Computed values

alpha-Al2O3 (space group No. 167), pair made of magnesium on the aluminum site and an interstitial copper atom, charge +1, spin 1/2, about C1 symmetry, nucleus: Cu with 6 O at 1.94 to 2.09 Å, 1 Mg at 2.20 Å and 1 Al at 2.26 Å, part of the defect and with the most spin
functional: HSE
remark: transition-metal guests' couplings missed their lab check; much of the isotropic part may be the PAW potential's error; the orbital term is left out, and may be large
principal value of A(⁶³Cu) closest to zero: 51.3 MHz
middle-magnitude principal ⁶³Cu HFCC: -71.4 MHz
largest-magnitude principal ⁶³Cu HFCC: -843 MHz
⁶³Cu Fermi contact term due to core polarisation: -214 MHz